Simulation summary

orthorhombic Ge1 O8 Si1 W2 in #47, under +6.75% shear between [001] and [100] by rev-vdW-DF2 -> theoretical bandgap 0.00 eV